Formula & Space group & Case & Functional & Remark & Result \\
\hline
a-Ta₂N & - & quenched from the liquid, stationary atoms & r2SCAN + Kubo-Greenwood on PBEsol geometries & this method missed its lab check on glasses; a learned potential made the glass & residual (temperature-independent) part of the resistivity 214 μΩ-cm \\
RuAl (ruthenium aluminide) & Pm3̄m & atomic site-swapping disorder, LRO parameter 0.51, ordered = 1, random = 0, no phonons, orientation-averaged & LDA + Kubo-Greenwood on PBEsol geometries & not checked against measurements; run without spin, though such a defect may be magnetic & electrical resistivity in the T → 0 limit 222 μΩ-cm \\
Rh (rhodium metal) & Fm3̄m & randomly distributed C interstitials, concentration of 5.8 per 100 host sites, no thermal vibrations, isotropic average & PBEsol + Kubo-Greenwood & not checked against measurements & electrical resistivity in the T → 0 limit 9.3 μΩ-cm; residual resistivity per unit defect concentration 1.6 μΩ cm per % of sites \\
NiAl (nickel monoaluminide) & Pm3̄m & randomly distributed O interstitials, concentration of 6.1 per 100 host sites, no thermal vibrations, isotropic average & r2SCAN + Kubo-Greenwood on PBEsol geometries & not checked against measurements; not fully relaxed & electrical resistivity in the T → 0 limit 69.4 μΩ-cm; residual resistivity per unit defect concentration 11 μΩ cm per % of sites \\
Ru (ruthenium) & P6₃/mmc & randomly distributed O interstitials, concentration of 6.2 per 100 host sites, no thermal vibrations, isotropic average & LDA + Kubo-Greenwood on PBEsol geometries & not checked against measurements & electrical resistivity in the T → 0 limit 41.1 μΩ-cm; residual resistivity per unit defect concentration 6.6 μΩ cm per % of sites \\
TaSi₂ (tantalum disilicide) & P6₂22 & randomly distributed Ta vacancies, 12.2 defects per 100 lattice sites, i.e. 37% of the Ta sublattice, static lattice, directionally averaged & PBEsol + Kubo-Greenwood & not checked against measurements & electrical resistivity in the T → 0 limit 180 μΩ-cm; residual resistivity per unit defect concentration 15 μΩ cm per % of sites \\
a-Rh₂₀Si₈₀ & - & quenched from the liquid, stationary atoms & r2SCAN + Kubo-Greenwood on PBEsol geometries & this method missed its lab check on glasses; such Si-rich glasses come out far too low; a learned potential made the glass & residual (temperature-independent) part of the resistivity 299 μΩ-cm \\
TiSi₂ (titanium disilicide) & Cmcm & titanium atoms randomly occupying silicon lattice sites, 12.1 defects per 100 lattice sites, i.e. 18% of the Si sublattice, static lattice, directionally averaged & PBEsol + Kubo-Greenwood & not checked against measurements; a cell changed shape, which a film might not allow & electrical resistivity in the T → 0 limit 192 μΩ-cm; residual resistivity per unit defect concentration 16 μΩ cm per % of sites \\
Al₃Ti (titanium trialuminide) & I4/mmm & atomic site-swapping disorder, D0₂₂-type, degree of long-range order 0.75 on a scale from 0 (random) to 1 (ordered), no phonons, directionally averaged & PBEsol + Kubo-Greenwood & not checked against measurements & electrical resistivity in the T → 0 limit 160 μΩ-cm \\
Ir (iridium) & Fm3̄m & randomly distributed N interstitials, concentration of 5.8 per 100 host sites, no thermal vibrations, isotropic average & r2SCAN + Kubo-Greenwood on PBEsol geometries & not checked against measurements & electrical resistivity in the T → 0 limit 24.2 μΩ-cm; residual resistivity per unit defect concentration 4.2 μΩ cm per % of sites \\
RhSi (rhodium silicide) & P2₁3 & rhodium atoms randomly occupying silicon lattice sites, 6.2 defects per 100 lattice sites, i.e. 12% of the Si sublattice, static lattice, directionally averaged & LDA + Kubo-Greenwood on PBEsol geometries & not checked against measurements; may be somewhat high, as the method gives the perfect crystal a resistivity too; the host has few or slow carriers, so it may be off severalfold & electrical resistivity in the T → 0 limit 183 μΩ-cm; residual resistivity per unit defect concentration 29 μΩ cm per % of sites \\
PdAl & P213 & randomly placed Al vacancies, 6.2 per 100 lattice sites, or 12% of the Al sites, atoms at rest, averaged over directions & r2SCAN + Kubo-Greenwood on PBEsol geometries & not checked against measurements & electrical resistivity in the T → 0 limit 68.1 μΩ-cm; residual resistivity per unit defect concentration 11 μΩ cm per % of sites \\
Ni2Al3 & P-3m1 & randomly placed Ni atoms on Al sites, 12.0 per 100 lattice sites, or 20% of the Al sites, atoms at rest, averaged over directions & PBEsol + Kubo-Greenwood & not checked against measurements & electrical resistivity in the T → 0 limit 65.0 μΩ-cm; residual resistivity per unit defect concentration 5.4 μΩ cm per % of sites \\
AlHf & Cmcm & atomic site-swapping disorder, LRO parameter 0.00, ordered = 1, random = 0, no phonons, orientation-averaged & PBEsol + Kubo-Greenwood & not checked against measurements; the lattice partly rebuilt itself on relaxing; a cell changed shape, which a film might not allow & electrical resistivity in the T → 0 limit 174 μΩ-cm \\
LuAl₂ & Fd3̄m & randomly distributed Al vacancies, 5.9 defects per 100 lattice sites, i.e. 9% of the Al sublattice, static lattice, directionally averaged & PBEsol + Kubo-Greenwood & not checked against measurements & electrical resistivity in the T → 0 limit 82.8 μΩ-cm; residual resistivity per unit defect concentration 14 μΩ cm per % of sites \\
NiSi (nickel monosilicide) & Pnma & carbon atoms randomly occupying silicon lattice sites, 3.1 defects per 100 lattice sites, i.e. 6% of the Si sublattice, static lattice, directionally averaged & r2SCAN + Kubo-Greenwood on PBEsol geometries & not checked against measurements & electrical resistivity in the T → 0 limit 25.5 μΩ-cm; residual resistivity per unit defect concentration 8.2 μΩ cm per % of sites \\
ZrSi₂ (zirconium disilicide) & Cmcm & randomly distributed Zr vacancies, 2.9 defects per 100 lattice sites, i.e. 9% of the Zr sublattice, static lattice, directionally averaged & LDA + Kubo-Greenwood on PBEsol geometries & not checked against measurements & electrical resistivity in the T → 0 limit 124 μΩ-cm; residual resistivity per unit defect concentration 42 μΩ cm per % of sites \\
TiN (titanium nitride) & Fm3̄m & oxygen atoms randomly occupying nitrogen lattice sites, 5.8 defects per 100 lattice sites, i.e. 12% of the N sublattice, static lattice, directionally averaged & LDA + Kubo-Greenwood on PBEsol geometries & not checked against measurements & electrical resistivity in the T → 0 limit 23.0 μΩ-cm; residual resistivity per unit defect concentration 4.0 μΩ cm per % of sites \\
a-Pt₂Al₃ & - & quenched from the liquid, stationary atoms & PBEsol + Kubo-Greenwood & the same calculation in r2SCAN missed its lab check on glasses; a learned potential made the glass & residual (temperature-independent) part of the resistivity 150 μΩ-cm \\
PdSi (palladium monosilicide) & Pnma & randomly distributed Si vacancies, 6.2 defects per 100 lattice sites, i.e. 12% of the Si sublattice, static lattice, directionally averaged & r2SCAN + Kubo-Greenwood on PBEsol geometries & not checked against measurements; a cell changed shape, which a film might not allow & electrical resistivity in the T → 0 limit 99.7 μΩ-cm; residual resistivity per unit defect concentration 16 μΩ cm per % of sites \\
Ta2Si & I4/mcm & antisite disorder, long-range order parameter 0.74, where 1 is ordered and 0 random, atoms at rest, averaged over directions & LDA + Kubo-Greenwood on PBEsol geometries & not checked against measurements; spin-orbit coupling, which is left out, would probably raise it & electrical resistivity in the T → 0 limit 148 μΩ-cm \\
a-CuAl & - & quenched from the liquid, stationary atoms & r2SCAN + Kubo-Greenwood on PBEsol geometries & this method missed its lab check on glasses; a learned potential made the glass & residual (temperature-independent) part of the resistivity 73.6 μΩ-cm \\
Al₃Nb (niobium trialuminide) & I4/mmm & randomly distributed Nb vacancies, 12.0 point defects per 100 sites of the D0₂₂ lattice, corresponding to 48% of the niobium sites, atomic motion neglected, mean over crystal directions & PBEsol + Kubo-Greenwood & not checked against measurements; unreliable and perhaps mostly an artifact, as the method gives even the perfect crystal a sizable resistivity; the host has few or slow carriers, so it may be off severalfold; a cell changed shape, which a film might not allow & electrical resistivity in the T → 0 limit 171 μΩ-cm; residual resistivity per unit defect concentration 14 μΩ cm per % of sites \\
NiSi₂ (nickel disilicide) & Fm3̄m & randomly distributed H interstitials, concentration of 5.8 per 100 host sites, no thermal vibrations, isotropic average & PBEsol + Kubo-Greenwood & not checked against measurements; the extrapolation to zero broadening is over 20% unsure & electrical resistivity in the T → 0 limit 8.6 μΩ-cm; residual resistivity per unit defect concentration 1.5 μΩ cm per % of sites \\
Al₃Zr (zirconium trialuminide) & I4/mmm & atomic site-swapping disorder, D0_23 structure, long-range order parameter S = 0.49 (1 = ordered, 0 = random), static lattice, orientationally averaged & r2SCAN + Kubo-Greenwood on PBEsol geometries & not checked against measurements; a cell changed shape, which a film might not allow & electrical resistivity in the T → 0 limit 133 μΩ-cm \\
Al₃Os₂ & I4/mmm & aluminum atoms randomly occupying osmium lattice sites, 6.0 defects per 100 lattice sites, i.e. 15% of the Os sublattice, static lattice, directionally averaged & PBEsol + Kubo-Greenwood & not checked against measurements; spin-orbit coupling, which is left out, would probably raise it & electrical resistivity in the T → 0 limit 233 μΩ-cm; residual resistivity per unit defect concentration 39 μΩ cm per % of sites \\
RhAl (rhodium aluminide) & Pm3̄m & fluorine atoms randomly occupying rhodium lattice sites, 2.8 defects per 100 lattice sites, i.e. 6% of the Rh sublattice, static lattice, directionally averaged & PBEsol + Kubo-Greenwood & not checked against measurements; many defects may have changed form on relaxing & electrical resistivity in the T → 0 limit 75.6 μΩ-cm; residual resistivity per unit defect concentration 27 μΩ cm per % of sites \\
AlMo₃ & Pm3̄n & randomly distributed Al vacancies, 6.2 defects per 100 lattice sites, i.e. 25% of the Al sublattice, static lattice, directionally averaged & PBEsol + Kubo-Greenwood & not checked against measurements & electrical resistivity in the T → 0 limit 79.7 μΩ-cm; residual resistivity per unit defect concentration 13 μΩ cm per % of sites \\
TaN (tantalum nitride) & Fm3̄m & aluminum atoms randomly occupying tantalum lattice sites, 5.8 defects per 100 lattice sites, i.e. 12% of the Ta sublattice, static lattice, directionally averaged & LDA + Kubo-Greenwood on PBEsol geometries & not checked against measurements; may be somewhat high, as the method gives the perfect crystal a resistivity too; the perfect host distorts too; part may come from the host's own distortion & electrical resistivity in the T → 0 limit 74.6 μΩ-cm; residual resistivity per unit defect concentration 13 μΩ cm per % of sites \\
CuAl₂ (copper dialuminide) & I4/mcm & randomly distributed N interstitials, concentration of 6.2 per 100 host sites, no thermal vibrations, isotropic average & r2SCAN + Kubo-Greenwood on PBEsol geometries & not checked against measurements & electrical resistivity in the T → 0 limit 55.9 μΩ-cm; residual resistivity per unit defect concentration 9.0 μΩ cm per % of sites \\
TaC & Fm-3m & randomly placed Ta vacancies, 5.8 per 100 lattice sites, or 12% of the Ta sites, atoms at rest, averaged over directions & r2SCAN + Kubo-Greenwood on PBEsol geometries & not checked against measurements; some light atoms bonded to each other & electrical resistivity in the T → 0 limit 74.3 μΩ-cm; residual resistivity per unit defect concentration 13 μΩ cm per % of sites \\
a-MoSi₂ & - & quenched from the liquid, stationary atoms & r2SCAN + Kubo-Greenwood on PBEsol geometries & this method missed its lab check on glasses; the true value may be far higher, owing to localization; such Si-rich glasses come out far too low; a learned potential made the glass & residual (temperature-independent) part of the resistivity 432 μΩ-cm \\